Simulation summary

[DFT (r2SCAN)] barium bismuth zirconium oxide (Ba3BiZr2O9) (P-3m1): states at the Fermi level per eV per atom of its element (Ba 5d) = 0.00, states at the Fermi level per eV per atom of its element (Bi 6s) = 0.10, states at the Fermi level per eV per atom of its element (Bi 6p) = 0.00, states at the Fermi level per eV per atom of its element (Zr 4d) = 0.012, states at the Fermi level per eV per atom of its element (O 2p) = 0.026
[DFT (r2SCAN)] intermetallic Mg5Cu6Al (Immm): states at the Fermi level per eV per atom of its element (Cu 3d) = 0.053, states at the Fermi level per eV per atom of its element (Al 3p) = 0.35
[DFT (r2SCAN)] zirconium tin nitride (Zr3SnN2) (P6_3/mmc): states at the Fermi level per eV per atom of its element (Zr 4d) = 0.42, states at the Fermi level per eV per atom of its element (Sn 5s) = 0.051, states at the Fermi level per eV per atom of its element (Sn 5p) = 0.18, states at the Fermi level per eV per atom of its element (N 2p) = 0.079
[DFT (r2SCAN)] scandium gallium oxide (Sc4Ga2O) (P2_1/m): states at the Fermi level per eV per atom of its element (Sc 3d) = 0.38, states at the Fermi level per eV per atom of its element (Ga 4s) = 0.008, states at the Fermi level per eV per atom of its element (Ga 4p) = 0.19, states at the Fermi level per eV per atom of its element (O 2p) = 0.020
[DFT (r2SCAN)] BaMgCuAs2 (I-4m2): states at the Fermi level per eV per atom of its element (Ba 5d) = 0.18, states at the Fermi level per eV per atom of its element (Cu 3d) = 0.38, states at the Fermi level per eV per atom of its element (As 4s) = 0.009, states at the Fermi level per eV per atom of its element (As 4p) = 0.83
[DFT (r2SCAN)] intermetallic CoIrPd (Pmmn): states at the Fermi level per eV per atom of its element (Co 3d) = 1.02, states at the Fermi level per eV per atom of its element (Ir 5d) = 0.97, states at the Fermi level per eV per atom of its element (Pd 4d) = 0.53
[DFT (r2SCAN)] intermetallic NiRh4Cu (P4/mmm): states at the Fermi level per eV per atom of its element (Ni 3d) = 0.97, states at the Fermi level per eV per atom of its element (Rh 4d) = 1.51, states at the Fermi level per eV per atom of its element (Cu 3d) = 0.38
[DFT (r2SCAN)] intermetallic Nb2Ga (P4_2/mnm): states at the Fermi level per eV per atom of its element (Nb 4d) = 0.76, states at the Fermi level per eV per atom of its element (Ga 4s) = 0.025, states at the Fermi level per eV per atom of its element (Ga 4p) = 0.13
[r2SCAN+rVV10] lithium chromium uranium telluride (Li3Cr2UTe6) (C2/m): states at the Fermi level per eV per atom of its element (Cr 3d) = 0.16, states at the Fermi level per eV per atom of its element (U 6d) = 0.027, states at the Fermi level per eV per atom of its element (U 5f) = 0.27, states at the Fermi level per eV per atom of its element (Te 5s) = 0.004, states at the Fermi level per eV per atom of its element (Te 5p) = 0.055
[DFT (r2SCAN)] V3W3Al2 (R32): states at the Fermi level per eV per atom of its element (V 3d) = 1.38, states at the Fermi level per eV per atom of its element (W 5d) = 0.49, states at the Fermi level per eV per atom of its element (Al 3p) = 0.20
[r2SCAN+rVV10] CsSnI4 (Cmcm): states at the Fermi level per eV per atom of its element (Sn 5s) = 0.39, states at the Fermi level per eV per atom of its element (Sn 5p) = 0.082, states at the Fermi level per eV per atom of its element (I 5p) = 0.24
[r2SCAN+rVV10] plutonium antimonide (P4/mmm): states at the Fermi level per eV per atom of its element (Pu 6d) = 0.36, states at the Fermi level per eV per atom of its element (Pu 5f) = 1.04, states at the Fermi level per eV per atom of its element (Sb 5s) = 0.002, states at the Fermi level per eV per atom of its element (Sb 5p) = 0.13
[DFT (r2SCAN)] intermetallic TiPd3Zn (C2/c): states at the Fermi level per eV per atom of its element (Ti 3d) = 1.12, states at the Fermi level per eV per atom of its element (Pd 4d) = 0.16, states at the Fermi level per eV per atom of its element (Zn 3d) = 0.009
[DFT (r2SCAN)] barium silver oxide (BaAgO2) (P4/mmm): states at the Fermi level per eV per atom of its element (Ag 4d) = 0.21, states at the Fermi level per eV per atom of its element (Ba 5d) = 0.006, states at the Fermi level per eV per atom of its element (O 2p) = 0.15
[DFT (r2SCAN)] Pd6SiBi2 (Immm): states at the Fermi level per eV per atom of its element (Pd 4d) = 0.19, states at the Fermi level per eV per atom of its element (Si 3p) = 0.28, states at the Fermi level per eV per atom of its element (Bi 6s) = 0.046, states at the Fermi level per eV per atom of its element (Bi 6p) = 0.53
[DFT (r2SCAN)] intermetallic HfZr5Pd6 (C2/m): states at the Fermi level per eV per atom of its element (Hf 5d) = 0.66, states at the Fermi level per eV per atom of its element (Zr 4d) = 0.96, states at the Fermi level per eV per atom of its element (Pd 4d) = 0.20